DFT results

r²SCAN run on Y5Co2In2 in P-1 finished: total magnetic moment per atom = 0.0 μB per atom
r²SCAN run on Sc3Ru2Si4 in C2/m finished: g(EF) = 0.48 per eV per atom
r²SCAN run on YNi4Cd in F-43m finished: incompressibility = 145 GPa
r²SCAN run on PbGe(PO4)2 in C2/m finished: calculated electronic band gap = 5.0 eV
r²SCAN run on silver fluorophosphate in C2/c finished: shear modulus G = 9.7 GPa, modulus of elasticity in tension = 27.5 GPa, Poisson ratio (ν) = 0.42, density = 5.54 g/cm^3, B = 53.9 GPa, AU = 1.1
r²SCAN run on Ti5Mo4Zn in P4/mmm finished: reflectance at a wavelength of 450 nm = 53 %, reflectance at a wavelength of 550 nm = 51 %, reflectance at a wavelength of 633 nm = 53 %, reflectance at a wavelength of 650 nm = 54 %
r2SCAN+rVV10 run on Ca6RhSb2 in P-62m finished: density of states at the Fermi energy including spin-orbit interaction = 0.31 per eV per atom
r²SCAN run on Ca2NiPt2 in Immm finished: calculated band gap including spin-orbit coupling = 0.00 eV
r2SCAN shifted to the HSE06 gap run on LiLa2AsO6 in C2/m finished: direct absorption onset at α = 1 μm⁻¹ = 5.91 eV, calculated optical absorption onset relative to Eg = 0.54 eV, direct absorption onset at α = 10 μm⁻¹ = 6.15 eV, α_dir(589 nm) = 0.00 per μm, ideal solar cell efficiency for a 0.5 μm thick absorber with direct absorption only = 0.0 %
r²SCAN run on Ca6Pd3Ag in P2_1/m finished: Bader volume averaged over Ca sites = 17.5 Å3, Bader volume averaged over Pd sites = 44.4 Å3, Bader volume averaged over Ag sites = 40.9 Å3
r2SCAN+U run on CoTe2O5 in Pbcn finished: incompressibility = 69 GPa
r2SCAN+U run on Mn3SnO8 in R-3m finished: separation of the two highest valence bands in the VBM spin channel = 0.07 eV
r²SCAN run on Ta2AlC in R3m (remark: metallic, and in good metals electrons carry most of the heat) finished: Wiedemann–Franz electronic thermal conductivity at room temperature = 54 W/(m·K), Pugh ratio (K/G) = 1.64, compressional wave velocity = 5.67 km/s, transverse sound velocity = 3.29 km/s, mean sound speed = 3.65 km/s, TD = 448 K, minimum phonon thermal conductivity = 1.2 W/(m·K); vs observed: Ta2AlC (211 MAX phase, P63/mmc): longitudinal speed of sound = 5350 m/s, transverse speed of sound = 3250 m/s, Debye temperature = 326 K (calorimetric)
r²SCAN run on Y2ScCBi in P4/mmm finished: reflectance trough wavelength = 520 nm, dip reflectance = 31 %
r²SCAN run on potassium ammonozincate in P-1 finished: Bader partial charge averaged over K sites = 0.84 e, Bader partial charge averaged over Zn sites = 1.10 e, Bader partial charge averaged over N sites = -1.29 e, Bader partial charge averaged over H sites = 0.30 e
r2SCAN+rVV10 run on NbOI3 in C2 finished: pressure derivative of the band gap = -16.4 meV/GPa, calculated ∂Eg/∂(ln V) = 0.26 eV, calculated rate of change of the minimum vertical gap with the natural logarithm of volume = 0.17 eV, B = 15.8 GPa